{"formula": "vacancy-ordered double perovskite cesium hexachlorostannate", "case": "(001) biaxial strain, ε∥ = +2.4%, ε⊥ = 0", "xc": "vdW-DF-cx", "remark": "doubtful", "direction-averaged hole mass mh (harmonic mean) [mₑ]": 1.855}
{"formula": "monoclinic Hg2Te3Zn", "sg": "C2", "xc": "PBE", "remark": "doubtful", "direction-averaged hole mass mh (harmonic mean) [mₑ]": 0.509}